First-principles data

Compound & Space group & Case & Functional & Remark & Result \\
\hline
HfTi$_2$Zn$_3$ & P4/mmm & - & PET-OMat-S (machine-learned potential) & - & V/N 16.4 Å3/atom \\
SrMgSi(100) slab & Pnma & 11.6 Å slab & r2SCAN & - & surface energy per unit area 1.18 J/m2 \\
Ni$_6$Zn$_2$Ge & - & (10$\bar{1}$0)-oriented film, slab thickness of about 12 Å, indexed in the ordered cell, Ni atoms nearest the surface replaced with Au & vdW-DF3-opt1 & - & computed band gap 0.00 eV \\
Nb$_2$RuB$_2$ & P4/mnc & C$_{B}$, 1 in every 16 substituted & BEEF-vdW & - & electronic density of states near the Fermi level (within about 0.4 eV) 0.582 states/eV per atom \\
ScAl2Si & I-4m2 & (100) surface, 5.8 Å film & HSE06 & - & electronic density of states near the Fermi level (within about 0.2 eV) 0.485 states/eV per atom \\
scheelite-type calcium molybdate & I4$_1$/a & Zn$_{Mo}$, 1 in every 4 substituted & PBEsol & doubtful: it relaxed to a cell whose proportions differ from the given one's by over 8% & ΔE$_{sub}$ 11.03 eV \\
CrV$_2$S$_4$ & P$\bar{1}$ & - & PBEsol & - & a-axis length 3.167 Å; b lattice parameter 5.763 Å; lattice parameter c 6.290 Å \\
Heusler VRu$_2$Ga & - & Mn$_{Ru}$, 1 in every 16 substituted & HSE06 & - & electronic density of states near the Fermi level (within about 0.4 eV) 0.133 states/eV per atom \\
ordered In$_{0.8}$Al$_{0.2}$As$_{0.6}$Sb$_{0.4}$ & R3m & - & r2SCAN & - & electronic density of states near the Fermi level (within about 0.4 eV) 0.044 states/eV per atom \\
Y5Ir2Ga & Fmmm & Zn substituting for Ga, 1 in 4 & PET-MAD-S 1.6 (machine-learned potential) & - & ΔE$_{sub}$ 0.85 eV \\
Rb3WO3F3 & R3 & N substituting for O, 1 in 9 & r2SCAN & - & computed widest DOS gap near the Fermi level E$_F$ 2.757 eV; computed energy of the lowest unoccupied state relative to the highest occupied state 1.121 eV \\
MgSi2O5 & Cmcm & (001) surface, 14.4 Å film & r2SCAN & - & surface energy per unit area 0.91 J/m2 \\
ordered GaP$_{0.5}$As$_{0.5}$ & R$\bar{3}$m & - & PBEsol & - & V/N 21.6 Å3/atom \\
Co$_3$Al(11$\bar{2}$0) slab & P$\bar{6}$m2 & 3.8 Å slab & PBEsol+SOC & - & net magnetic moment μ 1.15 μB/atom \\
HfTiTaFe & Fmmm & - & MS-PBEl & - & net magnetic moment μ 0.20 μB/atom \\
Be2SnGeP4 & I-4 & - & r2SCAN & - & heat of formation -0.31 eV per atom \\